1. a-InGaZnO$_{4}$ at a low density of 5.53 g/cm³, O atom (bonded to 3 In and 1 Zn; 3.61 Å from the defect) at interstitial H (charge +1; as a hydroxyl; nearest metals In at 2.6 Å, Zn at 2.7 Å, In at 2.8 Å, Ga at 3.0 Å and In at 3.1 Å): HSE06 on r2SCAN geometries (remark: such values missed their lab check; a learned potential made the glass) ¹⁷O quadrupole coupling constant (C_Q) 2.94 MHz
2. amorphous Ga-Zn oxide (Ga:Zn = 2:1), O atom (bonded to 1 Ga and 3 Zn at 1.80 to 2.11 Å), defect-free, quenched sample 2: r2SCAN with semicore states (remark: such values missed their lab check; a learned potential made the glass) ¹⁷O quadrupole coupling constant (C_Q) -5.04 MHz
3. amorphous InGaO_x (In/Ga = 3/1), O atom (bonded to 3 In and 1 Ga at 1.87 to 2.24 Å), melt-quench model no. 2, without defects: r2SCAN with semicore states (remark: such values missed their lab check; a learned potential made the glass) ¹⁷O quadrupole coupling constant (C_Q) -2.54 MHz
4. amorphous InZnO_x (In/Zn = 1/1), O atom (bonded to 1 In and 3 Zn; 2.53 Å from the defect) at an O vacancy holding two H (charge 0; as two H on metals; the missing O was bonded to 4 In; nearest metals In at 2.1 Å, In at 2.2 Å, In at 2.2 Å, In at 2.3 Å and Zn at 3.5 Å): r²SCAN (remark: such values missed their lab check; a learned potential made the glass; the sign means little, as η is near 1) ¹⁷O quadrupole coupling constant (C_Q) 2.90 MHz, quadrupolar asymmetry parameter η$_{Q}$ 0.95
5. amorphous In-Ga-Zn oxide (In:Ga:Zn = 1:1:4), O atom (bonded to 1 In and 3 Zn; 3.54 Å from the defect) at interstitial H (charge -1; as a hydroxyl; nearest metals Zn at 2.4 Å, Zn at 2.6 Å, Zn at 2.6 Å, Ga at 2.7 Å and In at 2.7 Å): HSE06 on r2SCAN geometries (remark: such values missed their lab check; a learned potential made the glass; the structure isn't a minimum in HSE06; it may ionize in a larger cell; metals trap two of the electrons, and in HSE06 such forms are almost never as stable as charge +1) ¹⁷O quadrupole coupling constant (C_Q) -2.98 MHz
6. amorphous InZnO_x (In/Zn = 2/1), O atom (bonded to 3 In and 1 Zn at 1.99 to 2.37 Å), melt-quench model no. 1, without defects: r²SCAN (remark: such values missed their lab check; a learned potential made the glass) ¹⁷O quadrupole coupling constant (C_Q) -1.76 MHz, quadrupolar asymmetry parameter η$_{Q}$ 0.35
7. a-In–Ga–Zn–O with cation ratio In:Ga:Zn = 4:1:1, O atom (bonded to 3 In and 1 Ga; 3.52 Å from the defect) at interstitial H (charge -1; as H on metal; nearest metals Zn at 1.8 Å, In at 1.8 Å, In at 2.8 Å, Ga at 2.9 Å and In at 3.0 Å): HSE06 on r2SCAN geometries (remark: such values missed their lab check; a learned potential made the glass; usually not the lowest form at this charge) ¹⁷O quadrupole coupling constant (C_Q) 4.21 MHz
8. amorphous In-Ga-Zn oxide (In:Ga:Zn = 3:1:1), O atom (bonded to 2 In and 1 Ga at 1.90 to 2.13 Å), defect-free, quenched sample 2: LAK on r2SCAN geometries (remark: such values missed their lab check; a learned potential made the glass) ¹⁷O quadrupole coupling constant (C_Q) 5.42 MHz
9. amorphous In-Zn oxide (In:Zn = 1:3), O atom (bonded to 1 In and 3 Zn at 1.97 to 2.22 Å), defect-free, quenched sample 4: HSE06 on r2SCAN geometries (remark: such values missed their lab check; a learned potential made the glass) ¹⁷O quadrupole coupling constant (C_Q) -2.45 MHz
10. amorphous In-Ga-Zn oxide (In:Ga:Zn = 2:2:1), O atom (bonded to 1 In and 2 Ga; 3.61 Å from the defect) at interstitial H (charge -1; as H on metal; nearest metals Ga at 1.7 Å, Zn at 1.7 Å, In at 3.0 Å, Ga at 3.0 Å and In at 3.2 Å): HSE06 on r2SCAN geometries (remark: such values missed their lab check; a learned potential made the glass; usually not the lowest form at this charge; includes a lasting rearrangement of the glass; the sign means little, as η is near 1) ¹⁷O quadrupole coupling constant (C_Q) 3.45 MHz
11. a-In–Ga–Zn–O with cation ratio In:Ga:Zn = 4:2:3, O atom (bonded to 3 In and 1 Ga; to 3 In without the defect; 2.74 Å from the defect) at an O vacancy holding one H (charge -1; as H on metal; the missing O was bonded to 2 In and 1 Ga; nearest metals In at 1.9 Å, In at 2.1 Å, Ga at 2.9 Å, In at 3.1 Å and Ga at 3.2 Å): r²SCAN (remark: such values missed their lab check; a learned potential made the glass; it may ionize in a larger cell; metals trap two of the electrons, and in HSE06 such forms are almost never as stable as charge +1; includes a lasting rearrangement of the glass; the sign means little, as η is near 1) ¹⁷O quadrupole coupling constant (C_Q) -1.49 MHz, quadrupolar asymmetry parameter η$_{Q}$ 0.92
12. amorphous Ga2O3, O atom (bonded to 3 Ga at 1.84 to 1.91 Å) (the higher in coupling of 2 such), defect-free, quenched sample 1: r2SCAN with semicore states (remark: such values missed their lab check; a learned potential made the glass) ¹⁷O quadrupole coupling constant (C_Q) 5.53 MHz
13. a-In–Ga–Zn–O with cation ratio In:Ga:Zn = 1:4:1, O atom (bonded to 3 Ga; 3.27 Å from the defect) at an O vacancy (charge 0; the missing O was bonded to 3 Ga; nearest metals Ga at 1.6 Å, Ga at 1.7 Å, Ga at 2.4 Å, Ga at 2.8 Å and Ga at 3.2 Å): HSE06 on r2SCAN geometries (remark: such values missed their lab check; a learned potential made the glass) ¹⁷O quadrupole coupling constant (C_Q) 6.10 MHz
14. a-In–Ga–Zn–O with cation ratio In:Ga:Zn = 1:3:6, O atom (bonded to 1 Ga and 3 Zn at 1.97 to 2.05 Å), melt-quench model no. 4, without defects: LAK on r2SCAN geometries (remark: such values missed their lab check; a learned potential made the glass) ¹⁷O quadrupole coupling constant (C_Q) 1.41 MHz
15. amorphous In-Ga-Zn oxide (In:Ga:Zn = 2:1:1), O atom (bonded to 2 In and 2 Zn; 3.39 Å from the defect) at an O vacancy holding one H (charge -1; as H on metal; the missing O was bonded to 1 Ga and 2 Zn; nearest metals Zn at 1.6 Å, Ga at 1.6 Å, Zn at 2.2 Å, Zn at 2.6 Å and In at 3.3 Å): LAK on r2SCAN geometries (remark: such values missed their lab check; a learned potential made the glass; the structure isn't a minimum in HSE06; it may ionize in a larger cell; metals trap two of the electrons, and in HSE06 such forms are almost never as stable as charge +1) ¹⁷O quadrupole coupling constant (C_Q) 2.04 MHz
16. amorphous In$_{2}$O$_{3}$, O atom (bonded to 4 In; 3.40 Å from the defect) at interstitial H (charge +1; as a hydroxyl; nearest metals In at 2.6 Å, In at 2.6 Å, In at 2.8 Å, In at 2.8 Å and In at 3.5 Å): r²SCAN (remark: such values missed their lab check; a learned potential made the glass) ¹⁷O quadrupole coupling constant (C_Q) -2.29 MHz, quadrupolar asymmetry parameter η$_{Q}$ 0.36
17. amorphous InGaO_x (In/Ga = 1/5), O atom (bonded to 1 In and 3 Ga at 1.85 to 2.29 Å), melt-quench model no. 2, without defects: LAK on r2SCAN geometries (remark: such values missed their lab check; a learned potential made the glass) ¹⁷O quadrupole coupling constant (C_Q) -3.92 MHz
18. a-In–Ga–Zn–O with cation ratio In:Ga:Zn = 5:1:6, O atom (bonded to 2 In, 1 Ga and 1 Zn at 1.89 to 2.33 Å), melt-quench model no. 3, without defects: r2SCAN with semicore states (remark: such values missed their lab check; a learned potential made the glass) ¹⁷O quadrupole coupling constant (C_Q) 2.57 MHz
19. a-In–Ga–Zn–O with cation ratio In:Ga:Zn = 5:1:3, O atom (bonded to 3 In and 1 Zn at 2.07 to 2.23 Å), melt-quench model no. 3, without defects: HSE06 on r2SCAN geometries (remark: such values missed their lab check; a learned potential made the glass) ¹⁷O quadrupole coupling constant (C_Q) 2.30 MHz
20. a-In–Ga–Zn–O with cation ratio In:Ga:Zn = 3:1:2, O atom (bonded to 3 In and 1 Zn at 2.06 to 2.30 Å), melt-quench model no. 3, without defects: HSE06 on r2SCAN geometries (remark: such values missed their lab check; a learned potential made the glass; the sign means little, as η is near 1) ¹⁷O quadrupole coupling constant (C_Q) -3.04 MHz
21. amorphous GaZnO_x (Ga/Zn = 1/2), O atom (bonded to 2 Ga and 1 Zn; 3.40 Å from the defect) at an O vacancy (charge 0; the missing O was bonded to 1 Ga and 2 Zn; nearest metals Ga at 1.5 Å, Zn at 1.6 Å, Zn at 2.0 Å, Ga at 3.1 Å and Zn at 3.6 Å): r²SCAN (remark: such values missed their lab check; a learned potential made the glass; the sign means little, as η is near 1) ¹⁷O quadrupole coupling constant (C_Q) 3.48 MHz, quadrupolar asymmetry parameter η$_{Q}$ 0.93
22. amorphous In-Ga-Zn oxide (In:Ga:Zn = 10:1:1), O atom (bonded to 1 In and 2 Ga at 1.90 to 2.08 Å), defect-free, quenched sample 3: r2SCAN with semicore states (remark: such values missed their lab check; a learned potential made the glass) ¹⁷O quadrupole coupling constant (C_Q) 4.02 MHz
23. a-In–Ga–Zn–O with cation ratio In:Ga:Zn = 1:3:2, O atom (bonded to 1 In and 2 Ga; 3.33 Å from the defect) at interstitial H (charge -1; as H on metal; nearest metals In at 1.8 Å, Ga at 2.7 Å, Ga at 2.7 Å, Zn at 2.8 Å and Zn at 2.9 Å): LAK on r2SCAN geometries (remark: such values missed their lab check; a learned potential made the glass; usually not the lowest form at this charge) ¹⁷O quadrupole coupling constant (C_Q) 4.45 MHz
24. amorphous InGaO_x (In/Ga = 1/1), O atom (bonded to 2 In and 2 Ga; 3.94 Å from the defect) at interstitial H (charge -1; as a hydroxyl; nearest metals In at 2.4 Å, Ga at 2.5 Å, In at 2.5 Å, In at 2.7 Å and Ga at 3.0 Å): r²SCAN (remark: such values missed their lab check; a learned potential made the glass; metals trap two of the electrons, and in HSE06 such forms are almost never as stable as charge +1; includes a lasting rearrangement of the glass; the sign means little, as η is near 1) ¹⁷O quadrupole coupling constant (C_Q) 1.87 MHz, quadrupolar asymmetry parameter η$_{Q}$ 0.95